Calculated properties

When a single Ti adatom at a type-A step edge (square microfacet) of Os(0001) is calculated with transition-state theory on r²SCAN+rVV10 (remark: this method missed its lab check on barriers; the program warned about an electronic state), the k_hop,down per path (T = 25 °C) is 3.7 s⁻¹, the k_hop,down per path (T = 100 °C) is 970 s⁻¹, the k_hop,down per path (T = 250 °C) is 560000 s⁻¹ and the k_hop,down per path (T = 400 °C) is 1.9e+07 s⁻¹.